Calculated properties

crystal & system & theory & remark & result \\
\hline
amorphous Al$_2$O$_3$ with 7.2 F/nm² & ligand transfer F* + AlCl3 → Cl* + AlFCl2, which hands Cl to a top Al atom (originally bonded to 2 O and 2 F), 1.11 nm² supercell & transition-state theory on ωB97M-V//r2SCAN+rVV10 & r2SCAN+rVV10 missed its lab check on barriers; one patch of a glass that a learned potential made; the barrier may be largely the molecule's release from another site; the products lie above the transition state; the surface is metastable, as it has a lower form & base-10 logarithm of the forward rate constant in s⁻¹ at 150 °C, with the adsorbed state as the initial state 2.2; base-10 logarithm of the forward rate constant in s⁻¹ at 250 °C, with the adsorbed state as the initial state 4.1; base-10 logarithm of the forward rate constant in s⁻¹ at 350 °C, with the adsorbed state as the initial state 5.4 \\
Si(100)-(2×1), with one H on each dimer atom & reaction Si-H* + Mn(iPr-amd)2 → Si-Mn(iPr-amd)* + HiPr-amd (ligand exchange on a hydrogen-ended surface; iPr-amd = N,N'-diisopropylacetamidinato), 1.18 nm² cell & transition-state theory on rev-vdW-DF2//r2SCAN+rVV10 & not checked against measurements; crowded by its periodic images; the products lie above the transition state & base-10 logarithm of the rate constant (s⁻¹) at 100 °C, with the adsorbed state as the initial state 7.2; base-10 logarithm of the rate constant (s⁻¹) at 200 °C, with the adsorbed state as the initial state 8.4; base-10 logarithm of the rate constant (s⁻¹) at 300 °C, with the adsorbed state as the initial state 9.1; base-10 logarithm of the rate constant (s⁻¹) at 400 °C, with the adsorbed state as the initial state 9.7 \\
Ge(100)-(2×1), with one H on each dimer atom & reaction Ge-H* + InMe3 → Ge-Me* + InHMe2 (ligand's swap with surface hydrogen), 1.28 nm² cell & transition-state theory on r2SCAN+rVV10 & not checked against measurements & base-10 logarithm of the rate constant (s⁻¹) at 300 °C, with the adsorbed state as the initial state 1.8; base-10 logarithm of the rate constant (s⁻¹) at 400 °C, with the adsorbed state as the initial state 3.4 \\
(0001) surface of LaF$_3$ & ligand transfer F* + AlCl(CH3)2 → CH3* + AlFCl(CH3), which hands CH3 to a top La atom (originally bonded to 9 F; already with 2 CH3 in place of as many F), 1.33 nm² supercell & transition-state theory on ωB97M-V//r2SCAN+rVV10 & r2SCAN+rVV10 missed its lab check on barriers; a higher saddle may lie on the way; the products lie above the transition state & base-10 logarithm of the forward rate constant in s⁻¹ at 150 °C, with the adsorbed state as the initial state -12.5; base-10 logarithm of the forward rate constant in s⁻¹ at 250 °C, with the adsorbed state as the initial state -7.7; base-10 logarithm of the forward rate constant in s⁻¹ at 350 °C, with the adsorbed state as the initial state -4.5 \\
hydroxylated monoclinic HfO2(-111), with 2.3 terminal OH and 2.3 bridging OH per nm² & reaction O-H* + ZrCl4 → O-ZrCl3* + HCl (first ligand exchange), 1.31 nm² cell & transition-state theory on rev-vdW-DF2//r2SCAN+rVV10 & r2SCAN+rVV10 missed its lab check on barriers; a lower path may exist; other bonds change too; the products lie above the transition state & base-10 logarithm of the rate constant (s⁻¹) at 100 °C, with the adsorbed state as the initial state 0.0; base-10 logarithm of the rate constant (s⁻¹) at 200 °C, with the adsorbed state as the initial state 2.7; base-10 logarithm of the rate constant (s⁻¹) at 300 °C, with the adsorbed state as the initial state 4.5; base-10 logarithm of the rate constant (s⁻¹) at 400 °C, with the adsorbed state as the initial state 5.8 \\
clean InN(11-20) & reaction Ga(C2H5)3(g) → Ga(C2H5)2* + C2H5* (dissociative adsorption; Ga(C2H5)2 goes to the N atom and C2H5 to the In atom) at two bonded surface atoms (bare In and bare N), 1.40 nm² cell & transition-state theory on r2SCAN+rVV10 & this method missed its lab check on barriers & base-10 logarithm of the rate constant (s⁻¹) at 400 °C, with the adsorbed state as the initial state 10.6; base-10 logarithm of the rate constant (s⁻¹) at 550 °C, with the adsorbed state as the initial state 11.0; base-10 logarithm of the rate constant (s⁻¹) at 700 °C, with the adsorbed state as the initial state 11.3 \\
otherwise adsorbate-free GaAs(110) surface & reaction H* + H* → H2(g) (recombinative desorption) at two top atoms that face each other across a trough (Ga-H and As-H), 1.35 nm² supercell & transition-state theory on rev-vdW-DF2//r2SCAN+rVV10 & r2SCAN+rVV10 missed its lab check on barriers & log10 k (k in s⁻¹) at 400 °C 9.5; log10 k (k in s⁻¹) at 550 °C 10.1; log10 k (k in s⁻¹) at 700 °C 10.6 \\
amorphous SiO$_2$ with 4.1 OH/nm² & reaction O-H* + O-WCl5* → (O)2WCl4* + HCl (later ligand exchange; following O-H* + WCl6 → O-WCl5* + HCl; the grafted W is bonded to one O of the surface), 1.45 nm² supercell & transition-state theory on rev-vdW-DF2//r2SCAN+rVV10 & r2SCAN+rVV10 missed its lab check on barriers; may be largely strain; one patch of a glass that a learned potential made & log10 k (k in s⁻¹) at 100 °C -10.8; log10 k (k in s⁻¹) at 200 °C -6.0; log10 k (k in s⁻¹) at 300 °C -2.8; log10 k (k in s⁻¹) at 400 °C -0.7 \\
hydroxyl-terminated β-Ga$_2$O$_3$(010), 5.8 terminal OH and 5.8 bridging OH per nm² & reaction O-H* + WF6 → O-WF5* + HF (first ligand exchange), 1.37 nm² supercell & transition-state theory on HSE06-D3(BJ)//r2SCAN+rVV10 & r2SCAN+rVV10 missed its lab check on barriers; a higher saddle may lie on the way; a lower path may exist; a more strongly bound state lies off this path & base-10 logarithm of the rate constant (s⁻¹) at 100 °C, with the adsorbed state as the initial state 6.0; base-10 logarithm of the rate constant (s⁻¹) at 200 °C, with the adsorbed state as the initial state 7.3; base-10 logarithm of the rate constant (s⁻¹) at 300 °C, with the adsorbed state as the initial state 8.2; base-10 logarithm of the rate constant (s⁻¹) at 400 °C, with the adsorbed state as the initial state 8.8 \\
(0001)-oriented β-Si$_3$N$_4$ capped with Cl and NH at respective areal densities of 6.0 and 6.0 per nm² & etch step (*N)2(*NH)SiCl + HF(g) + H2O(g) → (*N)2(*NH)SiF + HCl(g) + H2O(g) (HF replacing Cl, with H2O as the proton's relay), cell area 1.50 nm² & transition-state theory on r2SCAN+rVV10 & this method missed its lab check on barriers & log10 of the forward rate constant (s⁻¹) at 25 °C, starting from the adsorbed reactant -11.9; log10 of the forward rate constant (s⁻¹) at 250 °C, starting from the adsorbed reactant -2.2; log10 of the forward rate constant (s⁻¹) at 600 °C, starting from the adsorbed reactant 2.9 \\
Cu(111) surface, no adsorbates or surface termination groups & reaction Ta(NMe2)5 → Ta(NMe2)4* + NMe2* (dissociative adsorption), 0.88 nm² supercell & transition-state theory on r2SCAN+rVV10 & this method missed its lab check on barriers; crowded by its periodic images & base-10 logarithm of the rate constant (s⁻¹) at 100 °C, with the adsorbed state as the initial state -3.3; base-10 logarithm of the rate constant (s⁻¹) at 200 °C, with the adsorbed state as the initial state 0.2; base-10 logarithm of the rate constant (s⁻¹) at 300 °C, with the adsorbed state as the initial state 2.4; base-10 logarithm of the rate constant (s⁻¹) at 400 °C, with the adsorbed state as the initial state 4.0 \\
otherwise clean Si(111)2×2 with adatoms & reaction F* + H* → HF(g) (recombinative desorption) at an adatom and the nearest rest atom (Ge-F and Ge-H), 1.54 nm² supercell & transition-state theory on rev-vdW-DF2//r2SCAN+rVV10 & r2SCAN+rVV10 missed its lab check on barriers & log10 k (k in s⁻¹) at 400 °C 1.0; log10 k (k in s⁻¹) at 600 °C 3.8; log10 k (k in s⁻¹) at 800 °C 5.6; log10 k (k in s⁻¹) at 1000 °C 6.9 \\